Simulation summary

W randomly substituted for Al in copper dialuminide (CuAl2) in I4/mcm, #140 (c = 2.9/100 per lattice site, or 4% relative to Al sites only) was studied in PBEsol, where its typical nearest-neighbour W–W separation equals 4.98 Å, its typical distance d(W–Cu) to the closest Cu atom equals 2.67 Å, its typical distance d(W–Al) to the closest Al atom equals 2.58 Å, its typical nearest-neighbour Cu–Cu separation equals 2.38 Å, its typical distance d(Cu–Al) to the closest Al atom equals 2.52 Å and its typical nearest-neighbour Al–Al separation equals 2.70 Å.